First-principles data

CsBiMgSe3 in Cmcm was studied in r2SCANh, where its calculated minimum direct band gap equals 1.79 eV, its calculated Eg (with SOC) equals 1.18 eV, its density equals 5.08 g cm⁻³ and its energy relative to competing phases equals 21 meV atom⁻¹. Within DFT-r2SCAN, monoclinic B2Cu2S3Se in C2, monoclinic is found to have an incompressibility of 116 GPa. Mg5TeSe4 in I-4m2 was studied in DFT-HSE06, where its calculated minimum direct band gap equals 2.96 eV and its calculated Eg (with SOC) equals 2.70 eV. SmAgSi in P-62m was studied in DFT-r2SCAN, where its volume equals 20.9 Å3/atom. A (101)-oriented surface of tetragonal LaOSn in P4/nmm, tetragonal was studied in the study of adsorption in HSE06+D4 (starting from r2SCAN+rVV10's structures), where its HSE06+D4 adsorption energy of hydrogen equals -0.16 eV. Within DFT-r2SCAN, tetragonal AlCu8 in I4/mmm, tetragonal is found to have a density of 8.43 g cm⁻³, an energy relative to competing phases of 6 meV atom⁻¹, an atomisation energy per atom of 3.95 eV atom⁻¹ and a D(EF) of 0.30 per eV per atom. Within DFT-r2SCAN, tetragonal Li2MnS4Si in I-4, tetragonal is found to have a volume of 20.0 Å3/atom. tetragonal BiGa2Sb in I-42d, tetragonal was studied in DFT-r2SCAN, where its H adsorption energy (r2SCAN) equals 0.58 eV, its S adsorption energy (r2SCAN) equals -0.37 eV and its E_ads(H) − E_ads(S) (r2SCAN) equals 0.95 eV. A (10-10)-oriented surface of hexagonal FeGa2Zr6 in P-62m, hexagonal was studied in DFT-r2SCAN, where its E_vac − EF equals 3.74 eV. stannite copper cadmium tin selenide was studied in r2SCAN+rVV10, where its density equals 5.79 g cm⁻³, its energy relative to competing phases equals 9 meV atom⁻¹, its atomisation energy per atom equals 3.42 eV atom⁻¹ and its D(EF) equals 0.00 per eV per atom. When Cu2CdSnSe4 (I-42m) is measured, the density is 5.77 g/cm³ (tetragonal, calculated from lattice parameters, X-ray). Within HSE06 with spin-orbit coupling where it matters, at 300 K, Ba2Ge2Te5 in Pna21 is found to have a valence-band DOS effective mass md* from HSE06 of 1.86 m0. Within r2SCAN+rVV10, cubic scandium mononitride is found to have a G of 172 GPa and a Young's modulus E of 408 GPa.